Q: What does r²SCAN+rVV10//rev-vdW-DF2 give for ZnCl2* → ZnCl* + Cl* on Rh(111) precovered with 11.9 Zn/nm² (surface cell area 1.01 nm²) (remark: the same calculation in rev-vdW-DF2 missed its lab check on clean surfaces' barriers; the surface itself rearranges; the slab's lower magnetic state isn't used; the clean surface's value is doubtful; the top lies below the separated reactants or products)?
A: The coverage-induced shift of the transition-state energy from its clean-surface value, both relative to the gas phase is -1.28 eV.

Task: estimate the RPBE//rev-vdW-DF2 result for the reaction Ru(EtCp)(dmpd)* → Ru(dmpd)* + (EtCp)* on Ru(0001) precovered with 0.6 (EtCp) per nm² (1.59 nm² cell, dmpd: 2,4-dimethylpentadienyl) (remark: DFT didn't follow the whole path; the saddle is mainly another motion than the bond's breaking; the clean surface's value is doubtful).
Answer: coverage-induced shift of the transition-state energy from its clean-surface value, both relative to the gas phase 0.48 eV

Task: estimate the rev-vdW-DF2 result for the reaction MoF* → Mo* + F* on Mo(321) precovered with 5.4 F per nm² (surface cell area 1.11 nm²) (remark: this method missed its lab check on clean surfaces' barriers).
Answer: coverage-induced shift of the transition-state energy from its clean-surface value, both relative to the gas phase 0.97 eV

Task: estimate the r²SCAN+rVV10//rev-vdW-DF2 result for the reaction Cu(dmap)2* → Cu(CH3N(CH3)CH2C(CH3)O)(dmap)* + H* on Al-terminated θ-CuAl2(001) precovered with 3.8 CH3 per nm² (1.83 nm² cell, dmap: 1-dimethylamino-2-propoxide) (remark: the same calculation in rev-vdW-DF2 missed its lab check on clean surfaces' barriers; the barrier may be too high, as the path starts above the reactants' lowest state; the surface itself rearranges; the layer rearranges into a higher form than its reference, and a lower one may exist; the search may have missed a lower arrangement of the layer; it binds differently on the clean surface).
Answer: coverage-induced shift of the transition-state energy from its clean-surface value, both relative to the gas phase 0.24 eV

Q: What does r²SCAN+rVV10//rev-vdW-DF2 give for the reaction Ir(acac)3* → Ir(CH3C(O)CC(CH3)O)(acac)2* + H* on Ir(111) precovered with 23.6 B per nm² (1.61 nm² cell, acac: acetylacetonate) (remark: the same calculation in rev-vdW-DF2 missed its lab check on clean surfaces' barriers; the search may have missed a lower arrangement of the layer; the clean surface's cell may differ in width)?
A: The coverage-induced shift of the transition-state energy from its clean-surface value, both relative to the gas phase is 2.29 eV.

Q: What does r²SCAN+rVV10//rev-vdW-DF2 give for the surface reaction H2O_ad → OH_ad + H_ad on Si-terminated MoSi2(112) (tetragonal phase) in the presence of 12.1 coadsorbed O per nm² (surface cell area 1.24 nm²) (remark: the same calculation in rev-vdW-DF2 missed its lab check on clean surfaces' barriers; the layer has a lower arrangement that the search missed; the surface itself rearranges; may include a further rebuilding of the surface)?
A: The coverage-induced shift of the transition-state energy from its clean-surface value, both relative to the gas phase is -0.67 eV.

Q: What does r²SCAN+rVV10//rev-vdW-DF2 give for the reaction SiH3Cl* → SiH3* + Cl* on Si-terminated C54-TiSi2(111) precovered with 10.3 Cl per nm² (surface cell area 1.36 nm²) (remark: the same calculation in rev-vdW-DF2 missed its lab check on clean surfaces' barriers; the layer has a lower arrangement that the search missed; the barrier may be too high, as the path starts above the reactants' lowest state; the surface itself rearranges; counts from the reactant's rearranged layer; the top may be too high, as its layer is in a higher form than the reactant's; may include a further rebuilding of the surface; the clean surface's value is doubtful)?
A: The coverage-induced shift of the transition-state energy from its clean-surface value, both relative to the gas phase is 2.16 eV.

Task: estimate the optB88-vdW//rev-vdW-DF2 result for the reaction Al(CH3)3* → Al(CH3)2* + CH3* on Al/Ni-terminated NiAl(110) precovered with 1.2 acac per nm² (1.64 nm² cell, acac: acetylacetonate) (remark: the same calculation in rev-vdW-DF2 missed its lab check on clean surfaces' barriers; the clean surface's cell may differ in width).
Answer: coverage-induced shift of the transition-state energy from its clean-surface value, both relative to the gas phase -0.13 eV